First-principles data

At the r2SCAN level, RbThReN4 (space group P21/m) shows an energy above the convex hull of 8 meV/atom, a crystal binding energy relative to isolated atoms of 5.67 eV atom⁻¹, a ρ_calc of 6.52 g/cc and a ΔHf (incl. SOC) of -0.891 eV atom⁻¹.
According to r2SCAN+rVV10, Pr3MnBi5 (space group P63/mcm) (remark: 4f levels left out) has a DOS at EF with SOC of 0.44 per eV per atom.
At the r2SCAN+rVV10 level, Hg2CdTe2S (space group Cmc21) shows an average atomic basin volume of mercury from Bader analysis of 28.3 Å^3, an average atomic basin volume of cadmium from Bader analysis of 22.8 Å^3, an average atomic basin volume of tellurium from Bader analysis of 39.7 Å^3 and an average atomic basin volume of sulfur from Bader analysis of 28.6 Å^3.
According to r2SCAN+rVV10, Y8Si3AsTe4 (space group R-3m) has an imaginary dielectric function ε2 (interband only) at 3 eV of 8.5 and an imaginary dielectric function ε2 (interband only) at 5 eV of 10.